DFT results

1. gaseous Co(SiH3)(CO)⁺, doublet, rearranged, cation of: carbonyl(silyl)cobalt: r2SCAN-D4//ωB97X-D3(BJ) electronic energy difference E(quartet) − E(doublet) 0.48 eV